Simulation summary

Task: estimate the HSE06 on r2SCAN geometries result for the (111) intrinsic stacking fault in gallium arsenide (GaAs) (F-43m) (p-type, carrier concentration 10×10²⁰ cm⁻³) (remark: not checked against measurements).
Answer: fault energy per unit area 41.4 mJ/m²